compound; system; method; remark; result
P4mm BaTiO3(001) slab between two SrO-terminated SrRuO3(001) electrodes held at the same potential; abrupt interfaces, cubic perovskite SrRuO3 strained to match a single-domain, TiO2-terminated film of 17 cation planes, biaxial film strain -1%; r2SCAN+rVV10; "this method missed its lab check; sensitive to spin; a band edge is near the Fermi level in r2SCAN+rVV10, so carriers may spill into the film; includes any change in the interface's bonding"; "ΔφBn on switching P from pointing toward the electrode to pointing away from it 1.00 eV; thick-film-scaled change in the interfacial barrier EC − EF on ferroelectric switching (P away from minus toward the electrode) 1.45 eV; effective screening length 0.163 Å"
a shorted capacitor of polar (Pca21) Hf0.5Zr0.5O2 (001) between Ta-ended TaN(111) electrodes; 6 cation planes thick, ordered alloy, rock-salt TaN strained to fit the film, abrupt single-domain model, polarization counted from cubic fluorite; LDA on r2SCAN+rVV10 geometries; "the same calculation in r2SCAN+rVV10 missed its lab check; the film is so thin that its interfaces distort its middle; an electrode reconstructed; includes any change in the interface's bonding"; ΔφBn on switching P from pointing toward the electrode to pointing away from it -0.53 eV
short-circuited W(110)/Pca2_1-Hf0.5Zr0.5O2(001)/W(110) heterostructure; 8 cation planes thick, ordered alloy, bcc W strained to fit the film, abrupt single-domain model, polarization counted from cubic fluorite, with Nb in place of all the outermost cations and 1/2 O added for each outermost cation at its top interface, at the top electrode; PBEsol with a finer k-mesh on r2SCAN+rVV10 geometries; "the same calculation in r2SCAN+rVV10 missed its lab check; includes any change in the interface's bonding"; ΔφBn on switching P from pointing toward the electrode to pointing away from it 0.19 eV
metal–ferroelectric–metal stack (P4mm BaTiO3 (001) film, TiN (001) electrodes, short-circuited); 16 cation planes thick, ending in TiO2 below and BaO above, rock-salt TiN strained to fit the film, abrupt single-domain model, at the top electrode; spin-polarized r2SCAN+rVV10 on geometries relaxed without spin; "the same calculation in r2SCAN+rVV10 missed its lab check; the electrode is strained by up to 6.1%; carriers spilled into the film in r2SCAN+rVV10, so barriers and fields reflect a pinned band edge, not the interface; rough, as the potential in the film isn't linear; includes any change in the interface's bonding"; ΔφBn on switching P from pointing toward the electrode to pointing away from it -0.28 eV